Simulation summary

molybdenum (space group Im-3m), substitutional-interstitial W-C pair (W on the Mo site), 108-site cell, d_pair = 1.96 Å, 4 host neighbors in common, CN(C–Mo) = 5 by DFT (r2SCAN) → shortest C-Mo distance 1.94 Å